First-principles data

* ordered Zr0.5Ti0.5Se2 in P2/m, bismuth replacing titanium (Bi_{Ti}), 1 in 4: r²SCAN+SOC DOS within ~0.4 eV of EF 0.258 states/eV per atom
* FePd3 in I4/mmm: DFT (PBEsol) DOS within ~0.4 eV of EF 0.897 states/eV per atom, electron spin polarization in an energy window around EF -36.36 %, maximum local spin moment 3.294 Bohr magnetons; vs measured: FePd3 (Cu3Au type, Pm-3m): ordered moment = 3.1 μB (for Fe, atomically ordered, neutron diffraction)